Simulation summary

We ran DFT-HSE06 on IrHfGe (P-6m2, no. 187) and found that its volume is 16.4 Å³/atom.
We ran rev-vdW-DF2 on Ni5AuSn6 (R-3) and found that its volume is 18.1 Å³/atom.
We ran r²SCAN+rVV10 on NbHf₂LuO₈ (I-4, no. 82) and found that its volume is 11.3 Å³/atom.
When SnNiLuLi (F-43m, no. 216) is calculated with SG4, the volume is 16.3 Å³/atom.